When HfO2 (Pca2₁) ((011) orientation, -3% biaxial strain, uniform P reversal, SA pathway (O across the cation planes) via Pbcm) is calculated with HSE06 on r²SCAN+rVV10 geometries (remark: not checked against measurements), the switching barrier is 176.0 meV per formula unit.

We ran r²SCAN+rVV10 on wurtzite ZnO alloyed with Cd at 33.3% of the cation sites (σ = 0, Zn32Cd16O48 SQS (one configuration), homogeneous P reversal, wurtzite → h-BN-like → inverted wurtzite) (remark: not checked against measurements) and found that its switching barrier is 85.3 meV per formula unit, its energy of the reversed state relative to the start, with the dopants left in place is 0.1 meV per formula unit and its spontaneous polarization (half the charge switched along c) is 77.5 μC/cm².

When Lu-doped polar orthorhombic ZrO2 (Pca2₁) with Lu on 6.25% of cation sites and charge-compensating vacancies on 1.56% of O sites (stress-free, one SQS (Zr30Lu2O63), homogeneous switching, polar layers become spacers and spacers become polar) is calculated with r²SCAN+rVV10 (remark: not checked against measurements), the switching barrier is 33.9 meV per formula unit, the energy of the reversed state relative to the start, with the dopants left in place is 13.8 meV per formula unit and the spontaneous polarization (half the charge switched along c) is 48.4 μC/cm².

When polar orthorhombic (Pca21) Hf0.5Zr0.5O2 with Nb on 6.25% of the cation sites and N on 3.12% of the anion sites (stress-free, one quasi-random Hf15Zr15Nb2O62N2 cell, lowest unconstrained path found for polarization reversal in 32 formula units) is calculated with DFT (LDA) (remark: not checked against measurements), the switching barrier is 48.4 meV per formula unit.

When layer-ordered wurtzite AlN with In on 25% of cation sites, all in every second (0001) cation layer (zero stress, Al36In12N48 supercell, lowest-energy unconstrained polarization switching path found for 48 formula units) is calculated with DFT (LDA) (remark: not checked against measurements), the switching barrier is 104.7 meV per formula unit.

When polar orthorhombic (Pca21) HfO2 with Ti on 6.25% of the cation sites ((001) film at -3% biaxial strain, one quasi-random Hf30Ti2O64 cell, uniform polarization reversal through the tetragonal structure) is calculated with HSE06 on r²SCAN+rVV10 geometries (remark: not checked against measurements; the tetragonal structure is no minimum here, so the path may pass by others), the switching barrier is 89.5 meV per formula unit.

When Lu,Nb-codoped polar orthorhombic ZrO2 (Pca2₁) with 12.5% Lu and 12.5% Nb on the cation sites (stress-free, one SQS (Zr24Lu4Nb4O64), homogeneous switching, polar layers become spacers and spacers become polar) is calculated with DFT-PBEsol (remark: not checked against measurements; another path to the same state is lower), the switching barrier is 84.0 meV per formula unit.

When polar orthorhombic ZrO2 (space group Pca2_1) with 6.25% of the cations replaced by Gd and 3.12% of the anions replaced by F (zero pressure, single Zr30Gd2O62F2 SQS realization, lowest switching path found with all atoms free to move independently, 32 f.u.) is calculated with DFT-PBEsol (remark: not checked against measurements), the switching barrier is 34.3 meV per formula unit.

We ran DFT-PBEsol on wurtzite Al0.75Sc0.25N co-doped with Ca (4.17% of cation sites) and Zr (4.17% of cation sites) (zero pressure, single Al32Sc12Zr2Ca2N48 SQS realization, lowest switching path found with all atoms free to move independently, 48 f.u.) (remark: not checked against measurements) and found that its switching barrier is 57.7 meV per formula unit.

When Ge-doped polar orthorhombic ZrO2 (Pca2₁) with Ge on 6.25% of cation sites ((001) film with εxx = εyy = -3% in the film plane, one Zr30Ge2O64 SQS supercell, homogeneous reversal via space group Pbcm, O atoms traversing the cation planes) is calculated with DFT (LDA) (remark: not checked against measurements), the switching barrier is 93.7 meV per formula unit, the energy of the reversed state relative to the start, with the dopants left in place is 0.5 meV per formula unit and the spontaneous polarization (half the charge switched along c) is 73.3 μC/cm².

We ran DFT-PBEsol on wurtzite AlN alloyed with Sc at 27.1% of the cation sites (zero pressure, single Al35Sc13N48 SQS realization, lowest switching path found with all atoms free to move independently, 48 f.u.) (remark: not checked against measurements) and found that its switching barrier is 70.0 meV per formula unit.

When Pca2₁ ZrO2 with 6.25% Y on cation sites and compensating vacancies on 1.56% of O sites, dopants filling adjacent cation planes perpendicular to the b axis in turn (σ = 0, Zr30Y2O63 cell, uniform +P → tetragonal → −P switching) is calculated with DFT (LDA) (remark: not checked against measurements), the switching barrier is 20.8 meV per formula unit and the energy of the reversed state relative to the start, with the dopants left in place is 4.2 meV per formula unit.

We ran DFT-r2SCAN on wurtzite Al0.75Sc0.25N alloyed with In at 12.5% of the cation sites (σ = 0, Al30Sc12In6N48 SQS (one configuration), homogeneous P reversal, wurtzite → h-BN-like → inverted wurtzite) (remark: not checked against measurements) and found that its switching barrier is 167.3 meV per formula unit, its energy of the reversed state relative to the start, with the dopants left in place is 7.4 meV per formula unit and its spontaneous polarization (half the charge switched along c) is 116.3 μC/cm².

We ran DFT (LDA) on In,Nb-codoped polar orthorhombic HfO2 (Pca2₁) with 12.5% In and 12.5% Nb on the cation sites (stress-free, one SQS (Hf24In4Nb4O64), homogeneous switching, polar layers become spacers and spacers become polar) (remark: not checked against measurements) and found that its switching barrier is 94.1 meV per formula unit, its energy of the reversed state relative to the start, with the dopants left in place is 0.4 meV per formula unit and its spontaneous polarization (half the charge switched along c) is 56.8 μC/cm².

When wurtzite Al0.75Sc0.25N with Ga on 8.33% of the cation sites ((0001) film at -1% biaxial strain, one quasi-random Al32Sc12Ga4N48 cell, lowest unconstrained path found for polarization reversal in 48 formula units) is calculated with r²SCAN+rVV10 (remark: not checked against measurements), the switching barrier is 86.9 meV per formula unit.

We ran r²SCAN+rVV10 on polar orthorhombic (Pca21) HfO2 with Nb on 6.25% of the cation sites and N on 3.12% of the anion sites (stress-free, one quasi-random Hf30Nb2O62N2 cell, uniform polarization reversal through the tetragonal structure) (remark: not checked against measurements; the tetragonal structure is distorted) and found that its switching barrier is 76.3 meV per formula unit, its energy of the reversed state relative to the start, with the dopants left in place is -2.2 meV per formula unit and its spontaneous polarization (half the charge switched along c) is 53.6 μC/cm².

When Gd,Ga-codoped polar orthorhombic (Pca2_1) Hf0.5Zr0.5O2 with Gd on 3.12% and Ga on 3.12% of the cation sites and compensating vacancies on 1.56% of the O sites (zero stress, one Hf15Zr15GdGaO63 SQS supercell, coherent switching, oxygen moving across the cation planes, Pbcm pathway) is calculated with r²SCAN+rVV10 (remark: not checked against measurements), the switching barrier is 134.3 meV per formula unit, the energy of the reversed state relative to the start, with the dopants left in place is 6.6 meV per formula unit and the spontaneous polarization (half the charge switched along c) is 68.0 μC/cm².

We ran DFT-r2SCAN on Sc-doped polar orthorhombic HfO2 (Pca2₁) with Sc on 6.25% of cation sites and charge-compensating vacancies on 1.56% of O sites (film orientation (001), biaxial strain -3%, one Hf30Sc2O63 SQS, switching path: uniform, polar ↔ spacer layer swap) (remark: not checked against measurements) and found that its switching barrier is 75.6 meV per formula unit, its energy of the reversed state relative to the start, with the dopants left in place is 19.7 meV per formula unit and its spontaneous polarization (half the charge switched along c) is 57.4 μC/cm².

When Sc,Ta-codoped polar orthorhombic HfO2 (Pca2₁) with 6.25% Sc and 6.25% Ta on the cation sites (zero stress, single Hf28Sc2Ta2O64 SQS, homogeneous polarization switching via the tetragonal phase) is calculated with DFT-PBEsol (remark: not checked against measurements), the switching barrier is 78.2 meV per formula unit, the energy of the reversed state relative to the start, with the dopants left in place is -1.0 meV per formula unit and the spontaneous polarization (half the charge switched along c) is 54.8 μC/cm².

When wurtzite AlN co-doped with Mg (12.5% of cation sites) and Sn (12.5% of cation sites) (σ = 0, Al36Mg6Sn6N48 SQS (one configuration), homogeneous P reversal, wurtzite → h-BN-like → inverted wurtzite) is calculated with DFT-PBEsol (remark: not checked against measurements), the switching barrier is 188.5 meV per formula unit, the energy of the reversed state relative to the start, with the dopants left in place is -6.1 meV per formula unit and the spontaneous polarization (half the charge switched along c) is 126.8 μC/cm².

When wurtzite GaN with B on 16.7% of the cation sites ((0001) film at +1% biaxial strain, one quasi-random Ga40B8N48 cell, uniform polarization reversal through the layered hexagonal structure) is calculated with DFT-r2SCAN (remark: not checked against measurements), the switching barrier is 379.7 meV per formula unit and the energy of the reversed state relative to the start, with the dopants left in place is 1.7 meV per formula unit.

We ran DFT (LDA) on polar orthorhombic (Pca21) Hf0.5Zr0.5O2 with Ca on 3.12% of the cation sites and compensating vacancies on 1.56% of the O sites ((111) film at -2% biaxial strain, one quasi-random Zr16Hf15CaO63 cell, uniform polarization reversal with oxygen crossing the cation planes, through Pbcm) (remark: not checked against measurements) and found that its switching barrier is 133.6 meV per formula unit, its energy of the reversed state relative to the start, with the dopants left in place is 1.3 meV per formula unit and its spontaneous polarization (half the charge switched along c) is 64.6 μC/cm².

When wurtzite Al0.67Sc0.33N alloyed with Lu at 4.17% of the cation sites (zero pressure, single Al30Sc16Lu2N48 SQS realization, lowest switching path found with all atoms free to move independently, 48 f.u.) is calculated with HSE06 on r²SCAN+rVV10 geometries (remark: not checked against measurements), the switching barrier is 59.4 meV per formula unit.

When polar orthorhombic (Pca21) ZrO2 with Al on 3.12% of the cation sites, Gd on 3.12% of the cation sites and compensating vacancies on 1.56% of the O sites (stress-free, one quasi-random Zr30AlGdO63 cell, uniform polarization reversal with the polar and spacer layers swapping roles) is calculated with r²SCAN+rVV10 (remark: not checked against measurements), the switching barrier is 25.7 meV per formula unit, the energy of the reversed state relative to the start, with the dopants left in place is 21.8 meV per formula unit and the spontaneous polarization (half the charge switched along c) is 44.1 μC/cm².

We ran HSE06 on r²SCAN+rVV10 geometries on Sc-doped polar orthorhombic ZrO2 (Pca2₁) with Sc on 12.5% of cation sites and charge-compensating vacancies on 3.12% of O sites (zero stress, single Zr28Sc4O62 SQS, homogeneous polarization switching via the tetragonal phase) (remark: not checked against measurements; the polar phase is strongly distorted; the path passes a structure below both polar states) and found that its switching barrier is 11.6 meV per formula unit.

We ran r²SCAN+rVV10 on polar orthorhombic (Pca21) ZrO2 with Cr on 6.25% of the cation sites and compensating vacancies on 1.56% of the O sites (stress-free, one quasi-random Zr30Cr2O63 cell, uniform polarization reversal with oxygen crossing the cation planes, through Pbcm) (remark: not checked against measurements) and found that its switching barrier is 167.3 meV per formula unit, its energy of the reversed state relative to the start, with the dopants left in place is 30.7 meV per formula unit and its spontaneous polarization (half the charge switched along c) is 73.1 μC/cm².

When Sc,Ta-codoped polar orthorhombic ZrO2 (Pca2₁) with 6.25% Sc and 6.25% Ta on the cation sites (stress-free, one SQS (Zr28Sc2Ta2O64), homogeneous switching, polar layers become spacers and spacers become polar) is calculated with HSE06 on r²SCAN+rVV10 geometries (remark: not checked against measurements; may be too low, as this method's own top may lie elsewhere; another path to the same state is lower), the switching barrier is 40.7 meV per formula unit.

When Ba-doped polar orthorhombic HfO2 (Pca2₁) with Ba on 3.12% of cation sites and charge-compensating vacancies on 1.56% of O sites ((111) film with εxx = εyy = +3% in the film plane, one Hf31BaO63 SQS supercell, homogeneous reversal via space group Pbcm, O atoms traversing the cation planes) is calculated with DFT (LDA) (remark: not checked against measurements), the switching barrier is 173.9 meV per formula unit, the energy of the reversed state relative to the start, with the dopants left in place is 1.9 meV per formula unit and the spontaneous polarization (half the charge switched along c) is 71.1 μC/cm².

We ran HSE06 on r²SCAN+rVV10 geometries on polar orthorhombic (Pca21) HfO2 with Mg on 6.25% of the cation sites and compensating vacancies on 3.12% of the O sites (stress-free, one quasi-random Hf30Mg2O62 cell, uniform polarization reversal with oxygen crossing the cation planes, through Pbcm) (remark: not checked against measurements) and found that its switching barrier is 191.3 meV per formula unit.

We ran DFT (LDA) on Y-doped polar orthorhombic Hf0.5Zr0.5O2 (Pca2₁) with Y on 6.25% of cation sites and charge-compensating vacancies on 1.56% of O sites (ε = +2% (biaxial), (111) film, Hf15Zr15Y2O63 SQS supercell, uniform P reversal along the tetragonal-mediated path) (remark: not checked against measurements) and found that its switching barrier is 28.9 meV per formula unit, its energy of the reversed state relative to the start, with the dopants left in place is 9.7 meV per formula unit and its spontaneous polarization (half the charge switched along c) is 46.3 μC/cm².

When Ti-doped polar orthorhombic HfO2 (Pca2₁) with Ti on 9.38% of cation sites (zero pressure, single Hf29Ti3O64 SQS realization, lowest switching path found with all atoms free to move independently, 32 f.u.) is calculated with DFT-r2SCAN (remark: not checked against measurements; the saddle is unconfirmed), the switching barrier is 29.9 meV per formula unit.

We ran DFT-r2SCAN on polar orthorhombic (Pca21) HfO2 with Al on 6.25% of the cation sites and compensating vacancies on 1.56% of the O sites ((111) film at +1% biaxial strain, one quasi-random Hf30Al2O63 cell, uniform polarization reversal with the polar and spacer layers swapping roles) (remark: not checked against measurements) and found that its switching barrier is 41.9 meV per formula unit, its energy of the reversed state relative to the start, with the dopants left in place is 24.1 meV per formula unit and its spontaneous polarization (half the charge switched along c) is 39.4 μC/cm².